Task: estimate the RPBE on r2SCAN geometries result for dissolved W in MoSi2 in I4/mmm (rich limits set by the pure elements or spontaneous vacancies, ignoring other compounds) (remark: not checked against measurements; may not be converged with the cell's size; this route is in doubt).
Answer: equilibrium activation energy of diffusion as an interstitial, from its most stable site (Mo-rich) 8.39 eV and equilibrium activation energy of diffusion as an interstitial, from its most stable site (Si-rich) 9.77 eV

Task: estimate the optB86b-vdW on r2SCAN geometries result for dissolved Cu in CTa in Fm-3m, cubic (chemical potentials bounded by the elemental phases or spontaneous vacancy formation, competing compounds not considered) (remark: not checked against measurements).
Answer: equilibrium activation energy of diffusion as an interstitial, from its most stable site (Ta-rich) 6.18 eV and equilibrium activation energy of diffusion as an interstitial, from its most stable site (C-rich) 6.03 eV

Task: estimate the r2SCAN meta-GGA result for dissolved Si in TiN in Fm-3m (rich limits set by the pure elements or spontaneous vacancies, ignoring other compounds) (remark: not checked against measurements).
Answer: equilibrium activation energy of diffusion as an interstitial, from its most stable site (Ti-rich) 7.68 eV and equilibrium activation energy of diffusion as an interstitial, from its most stable site (N-rich) 9.89 eV

Task: estimate the PBEsol on r2SCAN geometries result for dissolved Ru in CTi in Fm-3m, cubic (chemical potentials bounded by the elemental phases or spontaneous vacancy formation, competing compounds not considered) (remark: not checked against measurements).
Answer: equilibrium activation energy of diffusion as an interstitial, from its most stable site (Ti-rich) 7.07 eV and equilibrium activation energy of diffusion as an interstitial, from its most stable site (C-rich) 7.74 eV

Q: What does optB86b-vdW on r2SCAN geometries give for dissolved Ni in WC in P-6m2 (rich limits set by the pure elements or spontaneous vacancies, ignoring other compounds) (remark: not checked against measurements)?
A: The equilibrium activation energy of diffusion as an interstitial, from its most stable site (W-rich) is 5.72 eV and the equilibrium activation energy of diffusion as an interstitial, from its most stable site (C-rich) is 6.21 eV.

Task: estimate the PBEsol on r2SCAN geometries result for dissolved Al in W2C in P-31m (rich limits set by the pure elements or spontaneous vacancies, ignoring other compounds) (remark: not checked against measurements).
Answer: equilibrium activation energy of diffusion as an interstitial, from its most stable site (W-rich) 5.48 eV and equilibrium activation energy of diffusion as an interstitial, from its most stable site (C-rich) 5.58 eV

Task: estimate the PBEsol on r2SCAN geometries result for dissolved Mn in Ti in P6_3/mmc, hexagonal (remark: the same calculation in r2SCAN missed its lab check).
Answer: equilibrium activation energy of diffusion as an interstitial, from its most stable site 0.87 eV

Task: estimate the r2SCAN meta-GGA result for dissolved Ni in Si2Ta in P6_222, hexagonal (chemical potentials bounded by the elemental phases or spontaneous vacancy formation, competing compounds not considered) (remark: not checked against measurements).
Answer: equilibrium activation energy of diffusion as an interstitial, from its most stable site (Ta-rich) 3.69 eV and equilibrium activation energy of diffusion as an interstitial, from its most stable site (Si-rich) 3.00 eV

Q: What does PBEsol on r2SCAN geometries give for dissolved Ru in MoP in P-6m2, hexagonal (chemical potentials bounded by the elemental phases or spontaneous vacancy formation, competing compounds not considered) (remark: not checked against measurements)?
A: The equilibrium activation energy of diffusion as an interstitial, from its most stable site (Mo-rich) is 6.27 eV and the equilibrium activation energy of diffusion as an interstitial, from its most stable site (P-rich) is 7.80 eV.

Task: estimate the PBEsol on r2SCAN geometries result for dissolved Ag in NiSi in Pnma, orthorhombic (chemical potentials bounded by the elemental phases or spontaneous vacancy formation, competing compounds not considered) (remark: not checked against measurements).
Answer: equilibrium activation energy of diffusion as an interstitial, from its most stable site (Ni-rich) 4.14 eV and equilibrium activation energy of diffusion as an interstitial, from its most stable site (Si-rich) 3.69 eV

Q: What does optB86b-vdW on r2SCAN geometries give for dissolved Al in NW in Pm-3m, cubic (chemical potentials bounded by the elemental phases or spontaneous vacancy formation, competing compounds not considered) (remark: not checked against measurements; this route is in doubt)?
A: The equilibrium activation energy of diffusion as an interstitial, from its most stable site (W-rich) is 7.25 eV and the equilibrium activation energy of diffusion as an interstitial, from its most stable site (N-rich) is 7.25 eV.

Q: What does optB86b-vdW on r2SCAN geometries give for dissolved Si in Ta2C in P-3m1 (rich limits set by the pure elements or spontaneous vacancies, ignoring other compounds) (remark: not checked against measurements)?
A: The equilibrium activation energy of diffusion as an interstitial, from its most stable site (Ta-rich) is 5.06 eV and the equilibrium activation energy of diffusion as an interstitial, from its most stable site (C-rich) is 5.21 eV.

Q: What does r2SCAN meta-GGA give for dissolved Ta in CoSi2 in Fm-3m, cubic (chemical potentials bounded by the elemental phases or spontaneous vacancy formation, competing compounds not considered) (remark: not checked against measurements)?
A: The equilibrium activation energy of diffusion as an interstitial, from its most stable site (Co-rich) is 3.33 eV and the equilibrium activation energy of diffusion as an interstitial, from its most stable site (Si-rich) is 3.06 eV.

Q: What does RPBE on r2SCAN geometries give for dissolved Ru in Si2Ti in Fddd, orthorhombic (chemical potentials bounded by the elemental phases or spontaneous vacancy formation, competing compounds not considered) (remark: not checked against measurements)?
A: The equilibrium activation energy of diffusion as an interstitial, from its most stable site (Ti-rich) is 2.26 eV and the equilibrium activation energy of diffusion as an interstitial, from its most stable site (Si-rich) is 3.81 eV.

Task: estimate the PBEsol on r2SCAN geometries result for dissolved Ni in WSi2 in I4/mmm (rich limits set by the pure elements or spontaneous vacancies, ignoring other compounds) (remark: not checked against measurements; may not be converged with the cell's size; this route is in doubt).
Answer: equilibrium activation energy of diffusion as an interstitial, from its most stable site (W-rich) 5.10 eV and equilibrium activation energy of diffusion as an interstitial, from its most stable site (Si-rich) 5.25 eV

Task: estimate the RPBE on r2SCAN geometries result for dissolved Al in NZr in Fm-3m, cubic (chemical potentials bounded by the elemental phases or spontaneous vacancy formation, competing compounds not considered) (remark: not checked against measurements).
Answer: equilibrium activation energy of diffusion as an interstitial, from its most stable site (Zr-rich) 8.02 eV and equilibrium activation energy of diffusion as an interstitial, from its most stable site (N-rich) 9.99 eV